formula; space group; theory; electron-phonon coupling constant λ; electrons' mean free path at 300 K [nm]; expt.
Al; Fm-3m; r2SCAN meta-GGA; 0.391; 26.44; electron–phonon coupling constant 0.38 (by McMillan's formula)